{"formula": "Ca2Pd3GaAl4", "sg": "P-4m2", "xc": "r²SCAN", "3d-projected local density of states at the Fermi level per eV per calcium atom": 0.46, "4d-projected local density of states at the Fermi level per eV per palladium atom": 0.20, "4s-projected local density of states at the Fermi level per eV per gallium atom": 0.035, "4p-projected local density of states at the Fermi level per eV per gallium atom": 0.28, "3p-projected local density of states at the Fermi level per eV per aluminum atom": 0.55}
{"formula": "C24H16F4I2N2", "sg": "P-1", "xc": "r2SCAN+rVV10", "distance to the convex hull [meV atom⁻¹]": 302, "E_coh per atom [eV per atom]": 5.10, "mass density [g/cm^3]": 2.09, "E_form (SOC) [eV per atom]": -0.136}
{"formula": "Ag2AuGa", "sg": "Pnma", "xc": "r²SCAN", "4p-projected electron count per Ga site in the occupied bands": 2.4, "mean energy of the filled gallium 4p states measured from the Fermi level [eV]": -3.71}
{"formula": "Mg2Hf3Zn2", "sg": "Cmmm", "xc": "r²SCAN", "ratio of absorption cross-section to particle volume for a small sphere suspended in water at wavelengths of 400 to 700 nm [μm²/μm³]": 13, "ratio of absorption cross-section to particle volume for a small sphere suspended in water at wavelengths of 700 to 1350 nm [μm²/μm³]": 3.5}